DFT results

Calculations on a neutral phosphorus-site vacancy in B₂PV₅ (I4/mcm) (32-atom simulation cell, with respect to the elemental phases) with vdW-DF-cx (remark: doubtful: it includes the strain energy of another functional's geometry) yield a formation enthalpy of 6.20 eV.

Calculations on a (112̄0)-oriented surface of Mg₂STe₄Zn₃ (R3m) (film thickness 8.6 Å) with HSEsol yield a calculated bandgap energy of 2.80 eV.

With HSEsol, we obtain for a neutral Sc vacancy in Sc2MoGa5 (I4mm) (32-atom cell) a density of states N(E) averaged over approximately EF ± 0.4 eV of 0.272 states/eV per atom.

Calculations on the (11-20) surface of BaIrGa2 (R-3m) (12.8 Å film) with r²SCAN yield a nearest-neighbor distance averaged over all atoms of 2.718 Å, a vertical distance between the film's topmost and bottommost nuclei of 11.61 Å and a minimum interatomic distance of 2.453 Å.

Calculations on substitutional selenium on the iodine site in a sheet of ClI₂Rh (substitution level 1/16) with HSE06 yield a lattice constant a of 6.696 Å, a b lattice parameter of 11.14 Å, a vertical distance between the top and bottom atoms of 3.157 Å, a ⟨d⟩ from the doped site to its 2 NNs of 2.386 Å and a ΔA_atom/A_atom of -0.771 %.

With HSE06, we obtain for Pb₅SSe₂Te₂ (I4mm) a heat of formation of -0.51 eV atom⁻¹.

Calculations on AgPtW (P4/nmm) with r²SCAN yield a lattice constant a of 2.794 Å, a lattice parameter c of 12.33 Å, a D_calc of 16.79 g/cm³, a nearest-neighbor distance averaged over all atoms of 2.740 Å and an Ag–neighbour distance averaged over the 12 closest atoms of 2.877 Å.

With HSE06, we obtain for a neutral Pt vacancy in LaPt2Al3 (P6/mmm) (36-atom cell, from the pure elements) (remark: doubtful: it includes the strain energy of another functional's geometry) a formation enthalpy of 2.57 eV.